Calculated properties

compound  method  remark  activation barrier from the adsorbed reactant [eV]
the reaction BHF* → BH* + F* on Mo(111)  rev-vdW-DF2  this method missed its lab check  0.36
CH3C(C)(CH3)NH2* → CH3C(C)CH3* + NH2* on Rh(111)  RPBE//rev-vdW-DF2  -  0.96